DFT results

| Formula | Symmetry | Method | Result |
|---|---|---|---|
| NiCoFeMn2 | Cmcm | r2SCAN | net spin moment 0.00 Bohr magnetons per atom |
| NbCaB4 | P6/mmm | r2SCAN | net spin moment 0.00 Bohr magnetons per atom |
| Ca2N (dicalcium nitride) | P-3m1 | PBEsol | computed bandgap energy 0.00 eV |
| ZnNaAs | P4/nmm | r2SCAN | average volume per atom 20.2 Å3/atom |
| Pd2HgZn | I4/mmm | PBE | computed bandgap energy 0.00 eV |
| Be3Ni5Si4 | R-3m | r2SCAN | mass per unit volume 5.49 g/cm³; formation energy with respect to competing phases 35 meV per atom; atomisation energy per atom 4.87 eV per atom; DOS(EF) 0.42 per eV per atom |
| NaKTe | P4/nmm | HSE06 | computed bandgap energy 2.87 eV |
| LuYSc2O6 | Pmn21 | r2SCAN | average volume per atom 12.1 Å3/atom |